We ran PBEsol ΔSCF on r2SCAN+rVV10 geometries on a Cl atom (in Cl3Hf; bonded to Hf; one of 3 alike) of the adsorbed product of the step O-H* + HfCl4 → O-HfCl3* + HCl on (OH + H)/AlN(10-10) (one Al-OH bond per top Al, one N-H bond per top N) (surface coverage 1.08 nm⁻²) (remark: its lab check passed, but had no case like this; the surface is metastable, as it has a lower form; the product may have lower forms) and found that its Cl 2p3/2 binding energy (referenced to the vacuum level of the adsorbate-free surface, calibrated to one measured line) is 203.45 eV.

We ran r2SCAN ΔSCF on r2SCAN+rVV10 geometries on a Cl atom (bonded to Ta) of intact adsorbed TaCl5 on bare Mo(110) slab (surface coverage 0.89 nm⁻²) (remark: its lab check passed, but had no case like this; at best metastable, as a reacted form is lower; a charge-transfer final state, so the main line may lie higher) and found that its Cl 2p3/2 binding energy (referenced to the Fermi level, calibrated to one measured line) is 197.43 eV.

We ran PBEsol ΔSCF on r2SCAN+rVV10 geometries on a Cl atom (in Cl3Hf; bonded to Hf, and to Al of the surface; Cl-Hf 2.60 Å, Cl-surface Al 2.24 Å) of the adsorbed product of the step HfCl4 → HfCl3* + Cl* on pristine (0001) facet of α-phase Al2O3 (surface coverage 0.73 nm⁻²) (remark: its lab check passed, but had no case like this; the product may have lower forms) and found that its Cl 2p3/2 binding energy (referenced to the vacuum level of the adsorbate-free surface, calibrated to one measured line) is 204.77 eV.

When a Cl atom (in Cl2MoO2; bonded to Mo; one of 2 alike) of reacted MoO2Cl2 (turned into Cl3MoO2 (with Cl from the slab, on Si)) on Si(100)-(2×1), with one Cl on each dimer atom (coverage 0.85 per nm²) is calculated with PBEsol ΔSCF on r2SCAN+rVV10 geometries (remark: its lab check passed, but had no case like this; other products may be lower; less sure, as electrons probably drifted into a level that the hole pulls down), the Cl 2p3/2 binding energy (referenced to the vacuum level of the adsorbate-free surface, calibrated to one measured line) is 203.72 eV.

We ran r2SCAN ΔSCF on r2SCAN+rVV10 geometries on a Cl atom (in Cl3Hf; bonded to Hf; Cl-Hf 2.36 Å) of the adsorbed product of the step O-H* + HfCl4 → O-HfCl3* + HCl on (OH + H)/GaAs(110) (one Ga-OH bond per top Ga, one As-H bond per top As) (surface coverage 0.74 nm⁻²) (remark: its lab check passed, but had no case like this; the surface is metastable, as it has a lower form; the product may have lower forms) and found that its Cl 2p3/2 binding energy (referenced to the vacuum level of the adsorbate-free surface, calibrated to one measured line) is 203.10 eV.

When a Cl atom (bonded to Zr, and to Ga of the surface) of intact adsorbed ZrCl4 on clean amorphous InGaZnO4 surface (surface coverage 0.86 nm⁻²) is calculated with HSE06 ΔSCF on r2SCAN+rVV10 geometries (remark: its lab check passed, but had no case like this; one small patch, and a learned potential made the glass), the Cl 2p3/2 binding energy (referenced to the vacuum level of the adsorbate-free surface, calibrated to one measured line) is 204.71 eV.

We ran RPBE ΔSCF on r2SCAN+rVV10 geometries on a Cl atom (bonded to 3 Pt of the surface) of the adsorbed product of the step HfCl4 → HfCl3* + Cl* on bare Pt(111) slab (surface coverage 0.94 nm⁻²) (remark: its lab check passed, but had no case like this; the program warned about the relaxation's electronic state; the product may have lower forms) and found that its Cl 2p3/2 binding energy (referenced to the Fermi level, calibrated to one measured line) is 198.55 eV.

We ran r2SCAN ΔSCF on r2SCAN+rVV10 geometries on a Cl atom (bonded to 2 Hf of the surface) of reacted SiCl4 (split into Cl3Si (on Hf and O) and Cl (on Hf)) on bare monoclinic HfO2(-111) (coverage 0.76 per nm²) (remark: its lab check passed, but had no case like this; other products may be lower) and found that its Cl 2p3/2 binding energy (referenced to the vacuum level of the adsorbate-free surface, calibrated to one measured line) is 203.48 eV.

We ran PBEsol ΔSCF on r2SCAN+rVV10 geometries on a Cl atom (in Cl2MoO2; bonded to Mo, and to Ru of the surface) of reacted MoO2Cl2 (split into Cl2MoO (on Al and Ru) and O (on Al and Ru)) on bare RuAl(110) surface (surface coverage 1.00 nm⁻²) (remark: its lab check passed, but had no case like this; other products may be lower) and found that its Cl 2p3/2 binding energy (referenced to the Fermi level, calibrated to one measured line) is 198.88 eV.

When a Cl atom (in Cl3H2MoO2; bonded to Mo; one of 3 alike) of the adsorbed product of the step O-MoOCl3* + H2O → O-MoCl3(OH)2* (earlier: MoOCl4 binds at O-H and loses Cl as HCl) on α-cristobalite SiO2(101) with 4.9 single silanols per nm² (coverage 0.61 per nm²) is calculated with PBEsol ΔSCF on r2SCAN+rVV10 geometries (remark: its lab check passed, but had no case like this; the product may have lower forms), the Cl 2p3/2 binding energy (referenced to the vacuum level of the adsorbate-free surface, calibrated to one measured line) is 204.73 eV.

When a Cl atom (in Cl3Ti; bonded to Ti) of reacted TiCl4 (split into Cl3Ti (on O and Ru) and Cl (on Ru)) on Ru(0001), with a quarter layer of O in hcp hollows (2×2) (coverage 0.99 per nm²) is calculated with PBEsol ΔSCF on r2SCAN+rVV10 geometries (remark: its lab check passed, but had no case like this; other products may be lower), the Cl 2p3/2 binding energy (referenced to the Fermi level, calibrated to one measured line) is 198.13 eV.

When a Cl atom (in Cl4Mo; bonded to Mo, and to Rh of the surface; one of 2 alike) of the adsorbed product of the step MoCl5 → MoCl4* + Cl* on bare Rh(111) slab (surface coverage 1.01 nm⁻²) is calculated with RPBE ΔSCF on r2SCAN+rVV10 geometries (remark: its lab check passed, but had no case like this; the product may have lower forms), the Cl 2p3/2 binding energy (referenced to the Fermi level, calibrated to one measured line) is 198.45 eV.

We ran PBEsol ΔSCF on r2SCAN+rVV10 geometries on a Cl atom (in ClH2Si; bonded to Si, and to Ni of the surface) of reacted SiH2Cl2 (split into ClH2Si (on Ni and Si) and Cl (on Si)) on bare NiSi(010), in the setting Pnma, whose b is the shortest axis (coverage 0.89 per nm²) (remark: its lab check passed, but had no case like this; the thin slab distorts; the surface is metastable, as it has a lower form; other products may be lower) and found that its Cl 2p3/2 binding energy (referenced to the Fermi level, calibrated to one measured line) is 199.45 eV.

When a Cl atom (bonded to 3 Co of the surface; one of 2 alike) of reacted Cl2 (split into 2 × Cl (on Co)) on bare Co(0001) (coverage 1.19 per nm²) is calculated with PBEsol ΔSCF on r2SCAN+rVV10 geometries (remark: other products may be lower), the Cl 2p3/2 binding energy (referenced to the Fermi level, calibrated to one measured line) is 198.73 eV.

We ran r2SCAN ΔSCF on r2SCAN+rVV10 geometries on a Cl atom (bonded to Ti of the surface) of the adsorbed product of the step HfCl4 → HfCl3* + Cl* on bare TiN(100) surface (surface coverage 0.86 nm⁻²) (remark: its lab check passed, but had no case like this; the program warned about the relaxation's electronic state; the product may have lower forms) and found that its Cl 2p3/2 binding energy (referenced to the Fermi level, calibrated to one measured line) is 198.08 eV.

When a Cl atom (no bond to the surface; accepting 3 H bonds from N) of reacted HCl (split into Cl (with no bond to the surface) and H (on N)) on a-Si3N4 surface at coverages of 4.3 nm⁻² for NH2 and 4.3 nm⁻² for NH (surface coverage 0.86 nm⁻²) is calculated with r2SCAN ΔSCF on r2SCAN+rVV10 geometries (remark: its lab check passed, but had no case like this; one small patch, and a learned potential made the glass; the surface is metastable, as it has a lower form; other products may be lower), the Cl 2p3/2 binding energy (referenced to the vacuum level of the adsorbate-free surface, calibrated to one measured line) is 200.86 eV.

When a Cl atom (in CH3Cl2Si; bonded to Si, and to Ir of the surface) of reacted SiMeCl3 (split into CH3Cl2Si (on Ir) and Cl (on Ir)) on bare Ir(111) slab (surface coverage 0.98 nm⁻²) is calculated with r2SCAN ΔSCF on r2SCAN+rVV10 geometries (remark: its lab check passed, but had no case like this; other products may be lower), the Cl 2p3/2 binding energy (referenced to the Fermi level, calibrated to one measured line) is 198.81 eV.

When a Cl atom (bonded to Hf, and to 2 Zr of the surface) of intact adsorbed HfCl4 on clean m-ZrO2(-111) (surface coverage 0.75 nm⁻²) is calculated with HSE06 ΔSCF on r2SCAN+rVV10 geometries (remark: its lab check passed, but had no case like this; partly dissociated, with a bond stretched by over 18%), the Cl 2p3/2 binding energy (referenced to the vacuum level of the adsorbate-free surface, calibrated to one measured line) is 203.66 eV.

We ran HSE06 ΔSCF on r2SCAN+rVV10 geometries on a Cl atom (bonded to Ti of the surface) of the adsorbed product of the step MoO2Cl2 → MoO2Cl* + Cl* on clean rutile TiO2(110) (surface coverage 0.87 nm⁻²) (remark: its lab check passed, but had no case like this; the product may have lower forms) and found that its Cl 2p3/2 binding energy (referenced to the vacuum level of the adsorbate-free surface, calibrated to one measured line) is 204.03 eV.

We ran RPBE ΔSCF on r2SCAN+rVV10 geometries on a Cl atom (bonded to B; one of 3 alike) of gaseous boron trichloride (BCl3) (isolated molecule) and found that its Cl 2p3/2 photoelectron peak position on a vacuum-referenced binding-energy scale calibrated with one experimental line is 206.78 eV and its Cl 2p3/2 binding energy shift relative to Cl bonded to H in gas-phase HCl is -0.61 eV.

When an added Cl atom (bonded to 1 Si at 2.07 Å; 0.4 Å into the amorphous SiO2 from the interface) at a Si dangling bond (backed by three Si, a centre of the Pb family) with added Cl (charge 0; 0.2 Å into the Si from the interface) in a stack of SiO2 on Si(001) (model 3) is calculated with PBEsol ΔSCF on HSE06 geometries (remark: atoms' shifts narrowly missed their lab check; one small model of the interface), the Cl 2p3/2 binding energy relative to the Si valence band maximum, calibrated to one experimental peak is 198.77 eV.

We ran PBEsol ΔSCF on r2SCAN+rVV10 geometries on a Cl atom (in ClMoO2; bonded to Mo, and to Sn of the surface) of the adsorbed product of the step MoO2Cl2 → MoO2Cl* + Cl* on clean rutile SnO2(110) (surface coverage 0.78 nm⁻²) (remark: its lab check passed, but had no case like this; the product may have lower forms) and found that its Cl 2p3/2 binding energy (referenced to the vacuum level of the adsorbate-free surface, calibrated to one measured line) is 205.34 eV.

We ran PBEsol ΔSCF on r2SCAN+rVV10 geometries on a Cl atom (bonded to 3 W of the surface; one of 2 alike) of reacted WCl5 (split into Cl3W (on W) and 2 × Cl (on W)) on bare W(110) slab (surface coverage 0.88 nm⁻²) (remark: its lab check passed, but had no case like this; other products may be lower) and found that its Cl 2p3/2 binding energy (referenced to the Fermi level, calibrated to one measured line) is 199.57 eV.

When a Cl atom (in Cl4Ta; bonded to Ta, and to Ti of the surface; Cl-Ta 2.43 Å, Cl-surface Ti 2.43 Å; one of 2 alike) of reacted TaCl5 (split into Cl4Ta (on Si and Ti) and Cl (on Ti)) on clean (001) face of TiSi2 in the C54 structure (surface coverage 0.64 nm⁻²) is calculated with r2SCAN ΔSCF on r2SCAN+rVV10 geometries (remark: its lab check passed, but had no case like this; the thin slab distorts; the surface is metastable, as it has a lower form; other products may be lower), the Cl 2p3/2 binding energy (referenced to the Fermi level, calibrated to one measured line) is 199.40 eV.